At the PBE level, ordered GaAs0.8Sb0.2 (No. 8) (remark: doubtful: the gap is so narrow that the bands may be crossed or inverted) shows a computed smallest direct gap of 0.114 eV.
At the PBEsol level, CdSSe4 (No. 31) shows a mean electron mass of 0.41 electron masses.
According to PBEsol, Ag3SbTe4 (Pm-3m) has an energy of formation of 0.1 eV per atom.
According to PBEsol, Fe2Pd (No. 139) (fixed Fe2Ni cell) has a mean distance to the nearest neighbour of 2.350 Å and a mean distance from the Pd site to its 12 nearest neighbours of 2.562 Å.